DFT results

With MACE-MPA-0 (machine-learned potential), we obtain for Sn₂Si₃Ge₅ [I4̄m2] (remark: without LO-TO splitting) a top zone-centre optical mode of 304 1/cm.

Calculations on Sn₄CdSeTe₄ [I4mm] with PET-MAD-S 1.6 (machine-learned potential) (remark: without LO-TO splitting) yield a top zone-centre optical mode of 134 1/cm.

With rigid-ion Morse (force field), we obtain for Zr₂CaSrO₆ [P4/mmm] (remark: without LO-TO splitting) a top zone-centre optical mode of 920 1/cm.

Calculations on Ni2PtCuAl2 [P-4m2] with MACE-MPA-0 (machine-learned potential) (remark: without LO-TO splitting) yield a top zone-centre optical mode of 363 1/cm.

Calculations on YIn₂ScN₄ [P3m1] with PET-MAD-S 1.6 (machine-learned potential) (remark: without LO-TO splitting) yield a top zone-centre optical mode of 632 1/cm.

Calculations on CdSrPCl [Pmm2] with GGA-PBE (remark: without LO-TO splitting) yield a top zone-centre optical mode of 287 1/cm.

With rev-vdW-DF2, we obtain for Ga₂Cd₂O₅ [P3̄m1] (remark: without LO-TO splitting) a top zone-centre optical mode of 505 1/cm.

Calculations on strontium dibromide [P4₂/mnm] with rev-vdW-DF2 (remark: without LO-TO splitting) yield a top zone-centre optical mode of 148 1/cm.